Simulation summary

[r²SCAN] Sr2Ca4PbSiO2 (I4/mmm, No. 139), (100) surface plane (remark: on (100), with the saddle 0.45 eV below the gas): DFT-r2SCAN reaction barrier for NH3 dissociation starting from the free molecule and clean surface = 0.00 eV
[r²SCAN] CrNi14Si (Pmmm), (011) surface (remark: on the CrNi7 side of (011), with the saddle 0.18 eV below the gas): DFT-r2SCAN reaction barrier for NH3 dissociation starting from the free molecule and clean surface = 0.00 eV
[r²SCAN] Y5GaTe4 (C2/m, No. 12), (31-2) surface plane (remark: on (31−2), with the saddle 0.11 eV below the gas): DFT-r2SCAN reaction barrier for NH3 dissociation starting from the free molecule and clean surface = 0.00 eV
[r²SCAN] BeAl4As4Te (Imm2, No. 44), (100) surface plane (remark: on (100), with the saddle 0.68 eV below the gas): DFT-r2SCAN reaction barrier for NH3 dissociation starting from the free molecule and clean surface = 0.00 eV